Computed values

Calculations on Rb2NpPuS4 (space group P2/m) with r2SCAN+rVV10 yield a mean Bader charge (Rb) of 0.80 e, a mean Bader charge (Np) of 1.89 e, a mean Bader charge (Pu) of 1.81 e and a mean Bader charge (S) of -1.32 e.